Calculated properties

gas-phase reaction SbH2(OMe) → SbH + MeOH
functional: PBE0-D3(BJ)
remark: not checked against measurements
reaction enthalpy at 298 K: 92.8 kJ/mol
reaction entropy at 298 K and 1 bar: 141 J/(mol K)

GaNi$_{2}$Ta (Fm$\bar{3}$m), at the r2SCAN equilibrium geometry
functional: r2SCAN+SOC + Boltzmann transport with a constant mean free path
remark: the same calculation in r2SCAN missed its lab check; the lattice has imaginary phonons at 295 K in one or more functionals
ordinary weak-field Hall coefficient at 295 K (negative if electron-like): 2.86 ×10⁻¹⁰ m³/C

MoSi$_{2}$ (C11b structure) with Mo replaced by Cu at the (112)[1$\bar{1}$0] STGB, segregant areal density 4.89 nm^-2
functional: LAK + Landauer transport
remark: the same calculation in r2SCAN missed its lab check on pure metals' clean boundaries; the functionals differ widely on the added resistance; may not be converged; sensitive to the cell, as the crystal has few channels
specific resistance added to the clean boundary's: 24.2 fΩ m²
specific resistance: 40.5 fΩ m²
mean electron reflection probability: 82.5 %
Landauer conductance per area: 0.02035 ×10¹⁵ S/m²

diamond (carbon), point defect H$_{i}$
functional: r2SCAN with HSE06 band edges
remark: not checked against measurements
highest stable charge: 1 e
lowest stable charge: -1 e